{"compound": "Zr–I pair (neutral atoms, isolated)", "system": "lowest electronic state found, head-on collision, by centre-of-mass energy", "method": "scalar-relativistic LDA", "remark": "not checked against measurements", "minimum internuclear distance at a collision energy of 1000 eV [Å]": 0.704, "minimum internuclear distance at a collision energy of 3000 eV [Å]": 0.501}
{"compound": "Ti–As pair (neutral atoms, isolated)", "system": "lowest electronic state found, head-on collision, by centre-of-mass energy", "method": "scalar-relativistic ωB97M-V", "remark": "not checked against measurements", "minimum internuclear distance at a collision energy of 1000 eV [Å]": 0.535, "minimum internuclear distance at a collision energy of 3000 eV [Å]": 0.3735}
{"compound": "Sb–Xe pair (neutral atoms, isolated)", "system": "lowest electronic state found, head-on collision, by centre-of-mass energy", "method": "scalar-relativistic PBE0", "remark": "not checked against measurements", "minimum internuclear distance at a collision energy of 1 eV [Å]": 2.895, "minimum internuclear distance at a collision energy of 3 eV [Å]": 2.357, "minimum internuclear distance at a collision energy of 10 eV [Å]": 1.977, "minimum internuclear distance at a collision energy of 30 eV [Å]": 1.656, "minimum internuclear distance at a collision energy of 100 eV [Å]": 1.306, "minimum internuclear distance at a collision energy of 300 eV [Å]": 1.020}
{"compound": "Al–Ta pair (neutral atoms, isolated)", "system": "lowest electronic state found, head-on collision, by centre-of-mass energy", "method": "scalar-relativistic CCSD(T)", "remark": "not checked against measurements", "minimum internuclear distance at a collision energy of 300 eV [Å]": 0.778, "minimum internuclear distance at a collision energy of 3000 eV [Å]": 0.3817}
{"compound": "K–Br pair (neutral atoms, isolated)", "system": "lowest electronic state found, head-on collision, by centre-of-mass energy", "method": "scalar-relativistic MP2", "remark": "not checked against measurements", "minimum internuclear distance at a collision energy of 1000 eV [Å]": 0.537}
{"compound": "an isolated pair of neutral Ti and Pd atoms", "system": "lowest electronic state found, head-on collision, by centre-of-mass energy", "method": "scalar-relativistic MP2", "remark": "not checked against measurements", "minimum internuclear distance at a collision energy of 3000 eV [Å]": 0.4098}
{"compound": "an isolated pair of neutral Te and Xe atoms", "system": "lowest electronic state found, head-on collision, by centre-of-mass energy", "method": "scalar-relativistic PBE0", "remark": "not checked against measurements", "minimum internuclear distance at a collision energy of 1000 eV [Å]": 0.750, "minimum internuclear distance at a collision energy of 3000 eV [Å]": 0.537}
{"compound": "Mn–Te pair (neutral atoms, isolated)", "system": "lowest electronic state found, head-on collision, by centre-of-mass energy", "method": "scalar-relativistic r²SCAN", "remark": "not checked against measurements", "minimum internuclear distance at a collision energy of 1 eV [Å]": 1.873, "minimum internuclear distance at a collision energy of 3 eV [Å]": 1.792, "minimum internuclear distance at a collision energy of 10 eV [Å]": 1.623, "minimum internuclear distance at a collision energy of 30 eV [Å]": 1.400, "minimum internuclear distance at a collision energy of 100 eV [Å]": 1.118, "minimum internuclear distance at a collision energy of 300 eV [Å]": 0.864}
{"compound": "S–Ga pair (neutral atoms, isolated)", "system": "lowest electronic state found, head-on collision, by centre-of-mass energy", "method": "scalar-relativistic CCSD(T)", "remark": "not checked against measurements", "minimum internuclear distance at a collision energy of 1 eV [Å]": 1.595, "minimum internuclear distance at a collision energy of 3 eV [Å]": 1.533, "minimum internuclear distance at a collision energy of 10 eV [Å]": 1.393, "minimum internuclear distance at a collision energy of 30 eV [Å]": 1.193, "minimum internuclear distance at a collision energy of 100 eV [Å]": 0.922, "minimum internuclear distance at a collision energy of 300 eV [Å]": 0.701}
{"compound": "Be–P pair (neutral atoms, isolated)", "system": "lowest electronic state found, head-on collision, by centre-of-mass energy", "method": "scalar-relativistic PBE0", "remark": "not checked against measurements", "minimum internuclear distance at a collision energy of 1000 eV [Å]": 0.2496, "minimum internuclear distance at a collision energy of 3000 eV [Å]": 0.1324}
{"compound": "an isolated pair of neutral O and Ta atoms", "system": "lowest electronic state found, head-on collision, by centre-of-mass energy", "method": "scalar-relativistic ωB97M-V", "remark": "not checked against measurements", "minimum internuclear distance at a collision energy of 300 eV [Å]": 0.674, "minimum internuclear distance at a collision energy of 1000 eV [Å]": 0.4754, "minimum internuclear distance at a collision energy of 3000 eV [Å]": 0.3234}
{"compound": "an isolated pair of neutral Br and Bi atoms", "system": "lowest electronic state found, head-on collision, by centre-of-mass energy", "method": "scalar-relativistic MP2", "remark": "not checked against measurements", "minimum internuclear distance at a collision energy of 300 eV [Å]": 0.972, "minimum internuclear distance at a collision energy of 1000 eV [Å]": 0.720, "minimum internuclear distance at a collision energy of 3000 eV [Å]": 0.522}